Q: What does HSE06 give for a platinum dopant on a silicon site (Pt$_{Si}$) in 3C-SiC (3C polytype, charge 0, spin 1, about Cs symmetry, nucleus: C with 3 Si at 1.84 to 1.88 Å and 1 Pt at 2.04 Å, 2.04 Å from the atom with the most spin, mean of 2 alike) (remark: the ground state is unsure)?
A: The isotropic ¹³C hyperfine coupling a is 9.68 MHz, the axial ¹³C hyperfine coupling b (A∥ = a + 2b) is 7.79 MHz, the net spin on the atom (in its Voronoi cell) is 0.198 electrons, the net s spin on the atom (in its PAW sphere) is 0.006 electrons and the net p spin on the atom (in its PAW sphere) is 0.096 electrons.

Task: estimate the HSE06 result for Al on C's site next to interstitial C in C (Fd-3m) (charge 0, spin 1/2, about C1 symmetry, nucleus: C with 4 C at 1.33 to 1.48 Å, part of the defect, 1.33 Å from the atom with the most spin).
Answer: isotropic ¹³C hyperfine coupling a -23.7 MHz, axial ¹³C hyperfine coupling b (A∥ = a + 2b) -3.05 MHz, net spin on the atom (in its Voronoi cell) 0.006 electrons, net s spin on the atom (in its PAW sphere) -0.003 electrons and net p spin on the atom (in its PAW sphere) -0.009 electrons